- As4O6 in Cmcm: a fit to the RPA's screening (on r²SCAN's bands) inverse screening radius 1.21 Å⁻¹
- Zn3BeO4 in I-42m: a fit to the RPA's screening (on r²SCAN's bands) inverse screening radius 1.45 Å⁻¹
- Ga2Al4O9 in P-3c1: a fit to the RPA's screening (on r²SCAN's bands) inverse screening radius 1.49 Å⁻¹
- Zn2InGaAl2Sn2N8 in Pc: a fit to the RPA's screening (on r²SCAN's bands) inverse screening radius 1.37 Å⁻¹
- K2Dy4Cu4S9 in C2/m: a fit to the RPA's screening (on r²SCAN's bands) inverse screening radius 1.28 Å⁻¹
- Na6SeS5 in P31m: a fit to the RPA's screening (on r²SCAN's bands) inverse screening radius 1.16 Å⁻¹
- hexagonal La2O3 in P-3m1: a fit to the RPA's screening (on r²SCAN's bands) inverse screening radius 1.41 Å⁻¹
- Mg3BeTe4 in Pmn21: a fit to the RPA's screening (on r²SCAN's bands) inverse screening radius 1.11 Å⁻¹
- TaIrGe in F-43m: a fit to the RPA's screening (on r²SCAN's bands) inverse screening radius 1.43 Å⁻¹
- LaBiAl2O6 in Cmc21: a fit to the RPA's screening (on r²SCAN's bands) inverse screening radius 1.44 Å⁻¹
- SrMg2AlN3 in Pnnm: a fit to the RPA's screening (on r²SCAN's bands) inverse screening radius 1.32 Å⁻¹
- Ca3Cd2As2Se2 in Pnnm: a fit to the RPA's screening (on r²SCAN's bands) inverse screening radius 1.20 Å⁻¹
- AlSi2C2N in Cmc21: a fit to the RPA's screening (on r²SCAN's bands) inverse screening radius 1.42 Å⁻¹
- SnOF2 in Pnma: a fit to the RPA's screening (on r²SCAN's bands) inverse screening radius 1.39 Å⁻¹
- CsNO2 in P3121: a fit to the RPA's screening (on r²SCAN's bands) inverse screening radius 1.33 Å⁻¹
- ordered Mg0.2Cd0.8O in I4/m: a fit to the RPA's screening (on r²SCAN's bands) inverse screening radius 1.43 Å⁻¹